Simulation summary

At the RPBE level, a single Bi adatom at an A step (with a square microfacet) of Pt(111) (remark: the same calculation in r2SCAN+rVV10 missed its lab check on barriers) shows an energy barrier for adatom hops across the upper terrace of 0.212 eV, a ledge diffusion barrier, hopping at the foot of the step of 0.489 eV, an activation energy for hopping down over the step edge, starting at the upper edge of 0.498 eV, an Ehrlich–Schwöbel barrier via hopping (saddle-point energy at the step minus that on the terrace) of 0.159 eV, a push-out barrier for step descent, from the upper edge of 0.532 eV and a Schwoebel barrier for exchange at the step edge (descent saddle less terrace saddle) of 0.192 eV.
At the DFT-r2SCAN level, an O atom (bonded to 1 Ga and 2 Zn; 3.89 Å from the defect) at interstitial H (charge -1; as a hydroxyl; nearest metals Zn at 2.5 Å, Ga at 2.5 Å, Zn at 2.6 Å, Ga at 2.7 Å and Zn at 2.8 Å) in amorphous phase of In-Ga-Zn-O with 1:1:2 cation stoichiometry (remark: not checked against measurements; a learned potential made the glass; metals trap two of the electrons, and in HSE06 such forms are almost never as stable as charge +1; includes a lasting rearrangement of the glass; without the cell's charged background, about 0.2 eV higher per unit of positive charge; with the core hole its sign may differ) shows an initial-state O 1s binding energy relative to the average for oxygen in the defect-free film of -0.07 eV and a ΔE_B(O 1s, initial state) with respect to the same site in the defect-free cell of 0.07 eV.
At the RPBE on r2SCAN geometries level, one impact of a neutral 15 eV Ar atom on pristine GaN(10-10) (incident along the normal, aimed at a point 0.1 Å from the middle of the widest gap between the top atoms, on a line that passes 1.64 Å from N at the top and 1.73 Å from Ga 0.3 Å below the top, slab at 0 K, at the moment of the greatest force on the projectile) (remark: not checked against measurements; one trajectory, not a mean) shows a potential energy relative to the slab at rest and the projectile at infinity of 10.91 eV.
According to optB88-vdW//rev-vdW-DF2, CH3CH2OH* → CH3CH2O* + H* on Mo(110) already carrying 8.9 × 10¹⁴ Cl adatoms/cm² (1.12 nm² cell) (remark: the same calculation in rev-vdW-DF2 missed its lab check on clean surfaces' barriers; the layer rearranges into a higher form than its reference, and a lower one may exist) has a reverse activation energy relative to the separately adsorbed products of 1.35 eV.
According to optB88-vdW//rev-vdW-DF2, the reaction Al(N(CH3)2)F* → Al(N(CH3)2)* + F* on Al-terminated D023-ZrAl3(110) (remark: the same calculation in rev-vdW-DF2 missed its lab check) has a forward activation barrier from the adsorbed reactant of 0.71 eV.
According to DFT-r2SCAN, a Si₂Ge≡Ge• centre near the SiO2/relaxed Si0.5Ge0.5(001) interface (0.5 Å into the Si0.5Ge0.5 from interface 2, total charge -1, reaction: Ge-H → H in one of that atom's back bonds) (remark: one path at one site in one model; the products have a lower arrangement; the same calculation in HSE06 missed its lab check) has an energy of the final state relative to the neutral passivated site alone and an electron at the conduction edge of Si0.5Ge0.5 of 1.55 eV.
At the RPBE//rev-vdW-DF2 level, the reaction Al(C2H5)2(Cp)* → Al(C2H5)2* + (Cp)* on Al-terminated Ni2Al3(10-11) (remark: the barrier may be too low, as DFT didn't follow the whole path) shows an E_a,app (from the gas-phase reactant) of -0.14 eV.
According to LAK on r2SCAN geometries, an O atom (bonded to 3 Ga; 2.89 Å from the defect) at an O vacancy holding one H (charge -1; as H on metal; the missing O was bonded to 3 Ga; nearest metals Ga at 1.9 Å, Ga at 2.1 Å, Ga at 2.4 Å, Ga at 2.7 Å and Ga at 3.4 Å) in a-In-Ga-O (cation ratio In:Ga = 1:2) (remark: such values missed their lab check; a learned potential made the glass; it may ionize in a larger cell; metals trap two of the electrons, and in HSE06 such forms are almost never as stable as charge +1) has a ¹⁷O quadrupole coupling C_Q (eQV_zz/h) of 5.19 MHz.